{"formula": "K8I3BrCl4", "sg": "R-3m", "xc": "r²SCAN+rVV10", "me* in the ab plane [m₀]": 0.43, "effective mass of electrons along the crystallographic c axis [m₀]": 0.39}
{"formula": "TlHS4", "sg": "P-1", "xc": "r²SCAN+rVV10", "effective electron mass at 19° to the [1−11] direction [m₀]": 0.44, "effective electron mass at 30° to the [1−1−1] direction [m₀]": 1.1, "effective electron mass at 13° to the [11−1] direction [m₀]": 2.0}
{"formula": "SrCl2F2", "sg": "C2/m", "xc": "r2SCAN meta-GGA", "effective electron mass at 12° to the [101] direction [m₀]": 1.1, "electron effective mass along the b axis [m₀]": 4.9, "effective electron mass at 21° to the [10−1] direction [m₀]": 15}
{"formula": "Nb2PbTl2O7", "sg": "C2/m", "xc": "r²SCAN+rVV10", "effective mass of electrons along the crystallographic a axis [m₀]": 0.44, "electron effective mass along the b axis [m₀]": 0.55}
{"formula": "SnS (stannous sulfide)", "sg": "P-1", "xc": "r²SCAN+rVV10", "conduction-band effective mass at 2° from the normal to the (001) plane [m₀]": 0.091, "effective electron mass along a direction 20° from [010] [m₀]": 0.66, "electron effective mass at 20° from the a axis [m₀]": 0.88}
{"formula": "LiUBr6", "sg": "C2", "xc": "r²SCAN+rVV10", "electron effective mass along the b axis [m₀]": 16, "effective mass of electrons along the crystallographic a axis [m₀]": 31}
{"formula": "Mo2KS4", "sg": "P2", "xc": "r2SCAN meta-GGA", "effective mass of electrons along the crystallographic a axis [m₀]": 0.81, "electron effective mass along the b axis [m₀]": 1.1, "effective mass of electrons along the crystallographic c axis [m₀]": 15}
{"formula": "InSmBa3S6", "sg": "R-3c", "xc": "r²SCAN+rVV10", "me* in the ab plane [m₀]": 0.92, "effective mass of electrons along the crystallographic c axis [m₀]": 0.39}
{"formula": "C15H9NO6", "sg": "P-1", "xc": "r²SCAN+rVV10", "effective electron mass at 18° to the [011] direction [m₀]": 26}
{"formula": "C12H16N6Zn", "sg": "Fddd", "xc": "r²SCAN+rVV10", "effective mass of electrons along the crystallographic a axis [m₀]": 3.9, "effective mass of electrons along the crystallographic c axis [m₀]": 5.5, "electron effective mass along the b axis [m₀]": 8.9}
{"formula": "AmAl2Br8", "sg": "P2/c", "xc": "r²SCAN+rVV10", "effective mass of electrons along the crystallographic c axis [m₀]": 0.30, "electron effective mass along the b axis [m₀]": 0.40, "effective mass of electrons normal to the (100) plane [m₀]": 0.85}
{"formula": "Sr3GeN3", "sg": "R-3", "xc": "r2SCAN meta-GGA", "me* in the ab plane [m₀]": 0.79, "effective mass of electrons along the crystallographic c axis [m₀]": 1.7}
{"formula": "C14H20O6", "sg": "P-1", "xc": "r²SCAN+rVV10", "effective mass of electrons along the crystallographic a axis [m₀]": 6.5, "effective electron mass at 15° to the [111] direction [m₀]": 47}
{"formula": "Gd2CI2", "sg": "P-3m1", "xc": "r²SCAN+rVV10", "me* in the ab plane [m₀]": 0.42, "effective mass of electrons along the crystallographic c axis [m₀]": 4.0}
{"formula": "Ho2O2S (holmium oxysulfide)", "sg": "P-3m1", "xc": "r2SCAN meta-GGA", "me* in the ab plane [m₀]": 0.61, "effective mass of electrons along the crystallographic c axis [m₀]": 0.82}
{"formula": "C8H6Cl2HgN4", "sg": "P2/c", "xc": "r²SCAN+rVV10", "electron effective mass along the b axis [m₀]": 2.0, "effective mass of electrons at an angle of 5° to the crystallographic c axis [m₀]": 5.0, "me* at 5° from the (100) plane normal [m₀]": 17}
{"formula": "V5CaO7", "sg": "P2_1/m", "xc": "r²SCAN+U", "effective electron mass m*e (∥ [10−1]) [m₀]": 1.7, "electron effective mass along the b axis [m₀]": 2.4}
{"formula": "FrBe2BO3F2", "sg": "R32", "xc": "r2SCAN meta-GGA", "me* in the ab plane [m₀]": 0.45, "effective mass of electrons along the crystallographic c axis [m₀]": 0.47}
{"formula": "FeOCl", "sg": "Pmmn", "xc": "r²SCAN+U+rVV10", "effective mass of electrons along the crystallographic a axis [m₀]": 0.97}
{"formula": "tetragonal sodium metatantalate", "sg": "P4/mbm", "xc": "r2SCAN meta-GGA", "me* in the ab plane [m₀]": 0.64, "effective mass of electrons along the crystallographic c axis [m₀]": 0.30}
{"formula": "FeZn3Ca4Si8O24", "sg": "P1", "xc": "r²SCAN+U", "effective electron mass at 21° to the [1−11] direction [m₀]": 0.42, "effective electron mass at 20° to the [111] direction [m₀]": 0.43, "electron effective mass at 28° from the a axis [m₀]": 0.45}
{"formula": "C14H8Br6", "sg": "P-1", "xc": "r²SCAN+rVV10", "electron effective mass at 25° from the a axis [m₀]": 2.0, "effective electron mass at 12° to the [11−1] direction [m₀]": 5.3, "effective electron mass along a direction 19° from [010] [m₀]": 8.8}
{"formula": "Na2MgSn2Se6", "sg": "C2/m", "xc": "r²SCAN+rVV10", "effective mass of electrons along the crystallographic a axis [m₀]": 0.42, "electron effective mass along the b axis [m₀]": 0.74, "conduction-band effective mass normal to the (001) plane [m₀]": 0.91}
{"formula": "Ca4SmO(BO3)3 (calcium samarium oxyborate)", "sg": "Cm", "xc": "r2SCAN meta-GGA", "effective mass of electrons at an angle of 4° to the crystallographic c axis [m₀]": 0.47, "electron effective mass along the b axis [m₀]": 0.76, "me* at 4° from the (100) plane normal [m₀]": 1.6}
{"formula": "TmErO2S", "sg": "P3m1", "xc": "r2SCAN meta-GGA", "me* in the ab plane [m₀]": 0.62, "effective mass of electrons along the crystallographic c axis [m₀]": 0.81}
{"formula": "orthorhombic gadolinium indate", "xc": "r2SCAN meta-GGA", "effective mass of electrons along the crystallographic a axis [m₀]": 0.39, "effective mass of electrons along the crystallographic c axis [m₀]": 0.41, "electron effective mass along the b axis [m₀]": 0.42}
{"formula": "Rh2ZrHfLi2Ge2", "sg": "P-4m2", "xc": "r2SCAN meta-GGA", "me* in the ab plane [m₀]": 1.5, "effective mass of electrons along the crystallographic c axis [m₀]": 2.3}
{"formula": "AlTlP2S7", "sg": "C2", "xc": "r2SCAN meta-GGA", "effective electron mass at 15° to the [101] direction [m₀]": 0.53, "effective electron mass m*e (∥ [10−1]) [m₀]": 0.74, "electron effective mass along the b axis [m₀]": 2.5}
{"formula": "Sn2CeRbCl8", "sg": "C2/m", "xc": "r²SCAN+U", "electron effective mass along the b axis [m₀]": 22}
{"formula": "Cr2BiNaO8", "sg": "I-4m2", "xc": "r2SCAN meta-GGA", "me* in the ab plane [m₀]": 3.7, "effective mass of electrons along the crystallographic c axis [m₀]": 0.67}
{"formula": "ZnCd2MgO4", "sg": "Imma", "xc": "r2SCAN meta-GGA", "electron effective mass along the b axis [m₀]": 0.21, "effective mass of electrons along the crystallographic c axis [m₀]": 0.21, "effective mass of electrons along the crystallographic a axis [m₀]": 0.21}
{"formula": "NdPSe4", "sg": "P-1", "xc": "r²SCAN+rVV10", "effective electron mass at 11° to the [110] direction [m₀]": 0.62, "effective electron mass at 17° to the [1−10] direction [m₀]": 0.72, "effective mass of electrons at an angle of 16° to the crystallographic c axis [m₀]": 2.3}